Compound & Space group & Case & Method & Result \\
\hline
FeRu3Ir4 & Cmmm, #65 & spin polarisation off & DFT-PBE & rigidity modulus 220 GPa; Young modulus 538 GPa \\
BaAg2SnTe4 & I222, #23 & - & HSEsol & theoretical smallest direct gap 0.11 eV; density 6.15 g/cm3; E_compound − E_competing phases 17 meV per atom \\
CsAlGe3O8 & P-1, #2 & - & r2SCAN+rVV10 & rigidity modulus 46 GPa; Young modulus 118 GPa \\
FeB2O3F2 & Cm, #8 & - & r2SCAN+U & formation energy per atom -2.58 eV per atom \\